Computed values

According to HSE06, Hg$_{3}$(AsO$_{4}$)Br (P2$_{1}$3) has a calculated minimum direct band gap of 3.09 eV, a calculated band-gap energy (incl. SOC) of 2.93 eV and a calculated direct band gap with SOC of 3.00 eV. According to HSE06, the lithium manganese titanium selenide Li$_{3}$MnTi$_{2}$Se$_{6}$ (P$\bar{1}$) has a calculated minimum direct band gap of 1.25 eV. According to r2SCAN+rVV10, Sn$_{2}$SiSe$_{4}$ (P2$_{1}$/m) has a calculated minimum direct band gap of 1.28 eV and a calculated band-gap energy (incl. SOC) of 1.01 eV. According to HSE06, ordered Ba$_{1.5}$Sr$_{0.5}$PaN$_{3}$ (C2/m) has a calculated minimum direct band gap of 0.90 eV, a calculated band-gap energy (incl. SOC) of 0.74 eV and a calculated direct band gap with SOC of 0.74 eV. At the r2SCAN+rVV10 level, Cs2Ni2PdS4 (Fmmm) shows a calculated minimum direct band gap of 1.33 eV. At the HSE06 level, PaO$_{2}$Cl (Cmcm) shows a calculated minimum direct band gap of 4.41 eV, a calculated band-gap energy (incl. SOC) of 3.91 eV and a calculated direct band gap with SOC of 4.09 eV. At the HSE06 level, RbSb$_{2}$Cl$_{7}$ (P$\bar{1}$) shows a calculated minimum direct band gap of 4.32 eV, a calculated band-gap energy (incl. SOC) of 4.13 eV and a calculated direct band gap with SOC of 4.24 eV. At the HSE06 level, the lithium silver copper chloride LiAgCu$_{2}$Cl$_{4}$ (I$\bar{4}$2m) shows a calculated minimum direct band gap of 2.85 eV and a calculated band-gap energy (incl. SOC) of 2.78 eV. At the r2SCAN level, the lithium calcium cobalt hydride LiCa$_{2}$CoH$_{6}$ (Fm$\bar{3}$m) shows a calculated minimum direct band gap of 1.54 eV. According to HSE06, Tl3AgBe2F8 (P-3m1) has a calculated minimum direct band gap of 4.98 eV, a calculated band-gap energy (incl. SOC) of 4.83 eV and a calculated direct band gap with SOC of 4.83 eV. At the HSE06 level, C16H16ClNO2 (P-1) shows a calculated minimum direct band gap of 3.63 eV and a calculated band-gap energy (incl. SOC) of 3.63 eV. At the GW (G₀W₀@r2SCAN) level, disodium hydrogen phosphate (Na$_{2}$HPO$_{4}$) (P2$_{1}$/c) shows a calculated minimum direct band gap of 8.81 eV, a quasiparticle weight at the valence band maximum of 0.82 and a QP weight at the CBM of 0.88.